Simulation summary

Calculations on PbSiGe2 [P3m1] (-2.25% uniaxial strain along [0001]) with r2SCAN yield an average Poisson strain of 0.424 %. Calculations on tetragonal FePt$_3$ [P4/mmm] (-1.6% strain applied along the [001] axis) with PBEsol yield an average Poisson strain of 0.633 %.